DFT results

PBEsol gives Bi substituting for Si (site 2 of 5) in GeSi5N8 (Pm) (1 in 10) (remark: doubtful) a net spin moment of the cell of 0.499 μB and a largest spin moment on one atom of 0.092 μB.
PBEsol gives CuNiCo (110) (I4mm, #107) (d$_{slab}$ = 8.8 Å) (remark: doubtful: it includes the strain energy of another functional's geometry) a surface energy of 2.71 J/m².
PBEsol predicts that a neutral V$_{\mathrm{Ge}}$ center (site 5 of 7) in Ge$_{7}$Si$_{5}$ (P3m1, #156) (48-site supercell, μ_Si at the Si-rich limit) (remark: doubtful) has a formation energy of 2.12 eV.
PBE+D3(BJ)+U predicts that Nowotny–Juza CdLiAs has a volume of 20.1 Å³ per atom.